DFT results

r2SCAN+rVV10 run on isolated Cu adatom at an Ag-alloyed B-type step edge on Cu(111) (Ag in alternate edge sites) (remark: the adatom is metastable, as it's lower once it enters or rearranges the surface; the added element's arrangement is assumed) finished: distance to the nearest Cu atom (at the step's foot) = 2.35 Å, Bader charge (at the step's foot) = 0.02 e, magnitude of its Hirshfeld spin moment (at the step's foot) = 0.00 μB